{"formula": "cation-ordered rock-salt Li3NbO4", "xc": "r2SCAN", "Li root mean square displacement (1D RMSD) at 298 K [Å]": 0.117, "Nb root mean square displacement (1D RMSD) at 298 K [Å]": 0.064, "O root mean square displacement (1D RMSD) at 298 K [Å]": 0.079}
{"formula": "rhombohedral SrZn(SO4)2", "sg": "R-3", "xc": "r2SCAN", "Sr root mean square displacement (1D RMSD) at 298 K [Å]": 0.106, "Zn root mean square displacement (1D RMSD) at 298 K [Å]": 0.090, "S root mean square displacement (1D RMSD) at 298 K [Å]": 0.077, "O root mean square displacement (1D RMSD) at 298 K [Å]": 0.102}
{"formula": "EuTl2", "sg": "P63/mmc", "xc": "r2SCAN", "Eu root mean square displacement (1D RMSD) at 298 K [Å]": 0.136, "Tl root mean square displacement (1D RMSD) at 298 K [Å]": 0.137}
{"formula": "orthorhombic CoPd2", "sg": "Immm", "xc": "r2SCAN", "Co root mean square displacement (1D RMSD) at 298 K [Å]": 0.081, "Pd root mean square displacement (1D RMSD) at 298 K [Å]": 0.075}
{"formula": "tetragonal MgZnS2", "sg": "I-42d", "xc": "r2SCAN", "Mg root mean square displacement (1D RMSD) at 298 K [Å]": 0.107, "Zn root mean square displacement (1D RMSD) at 298 K [Å]": 0.107, "S root mean square displacement (1D RMSD) at 298 K [Å]": 0.097}
{"formula": "rhombohedral Te4O9", "sg": "R-3", "xc": "r2SCAN+rVV10", "Te root mean square displacement (1D RMSD) at 298 K [Å]": 0.081, "O root mean square displacement (1D RMSD) at 298 K [Å]": 0.101}
{"formula": "orthorhombic MgSn2O5", "sg": "Cmcm", "xc": "r2SCAN", "Mg root mean square displacement (1D RMSD) at 298 K [Å]": 0.077, "Sn root mean square displacement (1D RMSD) at 298 K [Å]": 0.059, "O root mean square displacement (1D RMSD) at 298 K [Å]": 0.084}
{"formula": "monoclinic K2Cd2O3", "sg": "P21/c", "xc": "r2SCAN", "K root mean square displacement (1D RMSD) at 298 K [Å]": 0.157, "Cd root mean square displacement (1D RMSD) at 298 K [Å]": 0.114, "O root mean square displacement (1D RMSD) at 298 K [Å]": 0.136}
{"formula": "orthorhombic MgZn2S3", "sg": "Imm2", "xc": "r2SCAN", "Mg root mean square displacement (1D RMSD) at 298 K [Å]": 0.107, "Zn root mean square displacement (1D RMSD) at 298 K [Å]": 0.106, "S root mean square displacement (1D RMSD) at 298 K [Å]": 0.095}
{"formula": "hexagonal GdV6Sn6", "sg": "P6/mmm", "xc": "r2SCAN", "Gd root mean square displacement (1D RMSD) at 298 K [Å]": 0.078, "V root mean square displacement (1D RMSD) at 298 K [Å]": 0.070, "Sn root mean square displacement (1D RMSD) at 298 K [Å]": 0.074}
{"formula": "KLi3B4O8", "sg": "R-3", "xc": "r2SCAN", "K root mean square displacement (1D RMSD) at 298 K [Å]": 0.123, "Li root mean square displacement (1D RMSD) at 298 K [Å]": 0.118, "B root mean square displacement (1D RMSD) at 298 K [Å]": 0.079, "O root mean square displacement (1D RMSD) at 298 K [Å]": 0.089}
{"formula": "AgInGeTe4", "sg": "I-4", "xc": "r2SCAN+rVV10", "Ag root mean square displacement (1D RMSD) at 298 K [Å]": 0.155, "In root mean square displacement (1D RMSD) at 298 K [Å]": 0.129, "Ge root mean square displacement (1D RMSD) at 298 K [Å]": 0.115, "Te root mean square displacement (1D RMSD) at 298 K [Å]": 0.122}
{"formula": "orthorhombic BaGeN2", "sg": "Cmce", "xc": "r2SCAN", "Ba root mean square displacement (1D RMSD) at 298 K [Å]": 0.094, "Ge root mean square displacement (1D RMSD) at 298 K [Å]": 0.073, "N root mean square displacement (1D RMSD) at 298 K [Å]": 0.097}
{"formula": "hexagonal RbCa(CO3)F", "sg": "P-62m", "xc": "r2SCAN", "Rb root mean square displacement (1D RMSD) at 298 K [Å]": 0.132, "Ca root mean square displacement (1D RMSD) at 298 K [Å]": 0.090, "C root mean square displacement (1D RMSD) at 298 K [Å]": 0.103, "O root mean square displacement (1D RMSD) at 298 K [Å]": 0.150, "F root mean square displacement (1D RMSD) at 298 K [Å]": 0.182}
{"formula": "α-SmB3O6", "xc": "r2SCAN", "Sm root mean square displacement (1D RMSD) at 298 K [Å]": 0.066, "B root mean square displacement (1D RMSD) at 298 K [Å]": 0.070, "O root mean square displacement (1D RMSD) at 298 K [Å]": 0.087}
{"formula": "tetragonal BaY2PdO5", "sg": "P4/mbm", "xc": "r2SCAN", "Ba root mean square displacement (1D RMSD) at 298 K [Å]": 0.083, "Y root mean square displacement (1D RMSD) at 298 K [Å]": 0.066, "Pd root mean square displacement (1D RMSD) at 298 K [Å]": 0.059, "O root mean square displacement (1D RMSD) at 298 K [Å]": 0.091}